DFT results

At the HSE06//r²SCAN+rVV10 level, the originally bare (1-102) face of alpha-Al2O3 with 1.6 oxygen atoms removed per square nanometer and 2 Br put in place of each (in-plane supercell area: 1.22 nm2) (remark: a rebuilt layer, which a real surface needn't reach) shows a vacuum level shift relative to the unmodified surface, referenced to the electrostatic potential deep in the slab of 0.83 eV.

At the RPBE//r²SCAN+rVV10 level, Si(110), with one H on each top Si atom, after replacing 0.8 H per nm² by I (1.25 nm² cell) (remark: r2SCAN+rVV10 missed its lab check on level shifts) shows a vacuum level shift relative to the unmodified surface, referenced to the electrostatic potential deep in the slab of 0.15 eV.

At the RPBE//r²SCAN+rVV10 level, OH/H-terminated GaN(10-10) (OH on every top Ga, H on every top N) with 6.1 OH nm⁻² exchanged for Br (in-plane supercell area: 0.99 nm2) shows a vacuum level shift relative to the unmodified surface, referenced to the electrostatic potential deep in the slab of 1.01 eV.